Simulation summary

DFT (r2SCAN) gives AlBNP [P3m1] (-2% (0001) biaxial strain) a volume of 11.1 Å³/atom.
DFT (LDA) gives CaBi2Pb [P4/mmm] a volume of 28.5 Å³/atom.